Computed values

S3 Sn4 Te1 [Amm2, #38] by DFT (r2SCAN) → cell volume per atom 27.2 Å3/atom
Co₆PdNi intermetallic [Pmm2, #25] by EAM (force field) → cell volume per atom 11.6 Å3/atom
AgCuAu₃Sn₃ intermetallic [P3m1, #156], +1.5% (101̄0) biaxial strain by PET-OMat-S (machine-learned potential) → cell volume per atom 22.1 Å3/atom
Cr₂PtCu intermetallic [P4/mmm, #123] by HSE12 → cell volume per atom 14.6 Å3/atom
tungsten manganese germanide WMn₂Ge [P4/mmm, #123] by SCAN → cell volume per atom 12.3 Å3/atom
ZnCuMo2O8 [P-1], at 4 GPa by DFT (r2SCAN) → cell volume per atom 10.9 Å3/atom
Cd2AlNS2 [Cmc21] by DFT (PBEsol) → cell volume per atom 18.9 Å3/atom
tin carbide Sn₂C₃ [Imm2, #44] by r2SCAN+rVV10 → cell volume per atom 13.5 Å3/atom
Cd5 Hg1 S2 Te4 [P3m1, #156] by DFT (PBEsol) → cell volume per atom 31.0 Å3/atom
Au2 Ge1 Se3 [Cm, #8] by DFT (PBEsol) → cell volume per atom 24.0 Å3/atom
TaRuCoAl intermetallic [Pmmm, #47] by hybrid DFT (HSE06) → cell volume per atom 14.1 Å3/atom
Ge1 Si1 V2 [Fm3̄m, #225], under 12 GPa pressure by DFT (PBEsol) → cell volume per atom 12.5 Å3/atom